Mo₂SiP (P4mm, tetragonal)
functional: DFT (PBEsol)
directionally averaged resistivity–mean free path product: 12.55 10⁻¹⁶ Ω m²
ab-plane ρ × λ: 12.46 10⁻¹⁶ Ω m²
ρλ along the c-axis: 12.72 10⁻¹⁶ Ω m²
ν_VRH: 0.227
longitudinal sound velocity v_l (polycrystalline): 7.552 km s⁻¹
S-wave velocity of the polycrystalline material: 4.489 km s⁻¹

NbRuBi (F4̄3m, cubic)
functional: r2SCAN meta-GGA
direction-averaged hole mass m_h (harmonic mean): 0.639 mₑ

Ta₂CAs (R3m, rhombohedral)
functional: DFT (PBEsol)
volume: 13.9 Å³ per atom

hydrogen (Pa3̄, cubic), at 2 GPa
functional: HSE06+D3
remark: doubtful: the pseudopotential, basis or grid may have caused an error
mass density: 0.225 g/cm3
measured: H2 (solid, P63/mmc) at ambient pressure: density = 89 kg/m³ (solid just below freezing point)

strontium nitride fluoride (R3̄m, rhombohedral), on the lattice of Ba2NF
functional: DD-r2SCANH
calculated bandgap energy: 2.63 eV

PdNiGeSi (Pmc2₁, orthorhombic)
functional: AM05
volume: 13.8 Å³ per atom

Sc6CoIr3Sn2 (I4mm)
functional: HSE06 hybrid DFT
average DOS within approximately ±0.4 eV of the Fermi level: 0.310 states/eV per atom
spin polarisation of the electronic states near the Fermi level: 2.21 %
maximum local spin moment: 1.762 Bohr magnetons

MgZr₂Al (P4/mmm, tetragonal)
functional: LDA (VWN)
average DOS within approximately ±0.2 eV of the Fermi level: 0.700 states/eV per atom
mean Fermi velocity ⟨v_F⟩: 3.473 10⁵ m/s

Cs₂Sr₂PBi (P4mm, tetragonal)
functional: r2SCAN meta-GGA
volume: 44.6 Å³ per atom

YZrTi₂P₂ (I4mm, tetragonal)
functional: r2SCAN meta-GGA
volume: 17.7 Å³ per atom

Mn₂GeSe₄ (I4̄2m, tetragonal)
functional: r2SCAN meta-GGA
remark: doubtful: it relaxed to a cell whose proportions differ from the given one's by over 8%; without LO-TO splitting
highest Γ-point phonon frequency: 272 cm⁻¹

SrCd₂TeO₆ (R3̄, rhombohedral)
functional: DFT (PBEsol)
remark: without LO-TO splitting
highest Γ-point phonon frequency: 690 cm⁻¹

stannite copper manganese tin sulfide, +1.5% biaxial strain in the (110) plane
functional: AM05
volume: 20.2 Å³ per atom

PbSiN₂ (I4̄2d, tetragonal)
functional: HSE06 hybrid DFT
calculated bandgap energy: 0.96 eV

indium bismuthide (P4/nmm, tetragonal)
functional: DFT-LDA
remark: without LO-TO splitting
highest Γ-point phonon frequency: 121 cm⁻¹

In₆P₃SbAs₂ (C2/m, monoclinic)
functional: PET-OMat-S (machine-learned potential)
remark: doubtful: the cell and its end members may not have kept one structure
formation energy referenced to the C2/m phases of In₂PSb and In₂PAs: 8.510 meV per atom

RhPt₂Sn (P4/mmm, tetragonal), +2.4% uniaxial strain along [110], other dimensions held
functional: r2SCAN+SOC
average DOS within approximately ±0.2 eV of the Fermi level: 0.610 states/eV per atom
mean Fermi velocity ⟨v_F⟩: 2.937 10⁵ m/s
E_strain: 9.426 meV per atom
tension-positive uniaxial stress: 7.478 GPa

In₂Ga₃P₂As₃ (Imm2, orthorhombic), -2% biaxial strain in the (001) plane
functional: HSE06 hybrid DFT
remark: without LO-TO splitting
highest Γ-point phonon frequency: 366 cm⁻¹

Ru₂SiP (P4/mmm, tetragonal)
functional: vdW-DF2
remark: without LO-TO splitting
highest Γ-point phonon frequency: 393 cm⁻¹

TaZrC₂ (R3m, rhombohedral)
functional: r2SCAN meta-GGA
ab-plane electron-phonon resistivity at 300 K: 54.30 μΩ cm
c-axis electron-phonon resistivity at 300 K: 93.13 μΩ cm
electron-phonon mass enhancement parameter λ: 0.974
electron mean free path (EMFP) at 300 K: 2.132 nm

PdNi2Ga (P4/mmm), -1.6% biaxial strain in the (110) plane
functional: AM05
volume: 11.9 Å³ per atom

PtRh₂Zn (Cmmm, orthorhombic)
functional: r2SCAN meta-GGA
average DOS within approximately ±0.2 eV of the Fermi level: 0.836 states/eV per atom
mean Fermi velocity ⟨v_F⟩: 4.710 10⁵ m/s
Voigt–Reuss–Hill shear modulus: 96.25 GPa
Young's modulus E in the Hill approximation: 254.1 GPa
ν_VRH: 0.320
longitudinal sound velocity v_l (polycrystalline): 5.135 km s⁻¹

Sc3CoAu2 (P4/mmm)
functional: r2SCAN meta-GGA
remark: without LO-TO splitting
highest Γ-point phonon frequency: 260 cm⁻¹

ordered CdSe₀.₅Te₀.₅ (I4̄2d, tetragonal)
functional: DFT (PBEsol)
mass density: 5.776 g/cm3
average distance from each atom to its closest neighbor: 2.684 Å
a-axis lattice constant: 6.286 Å
c lattice constant: 12.55 Å
average nearest-neighbor distance around Cd (CN = 4): 2.723 Å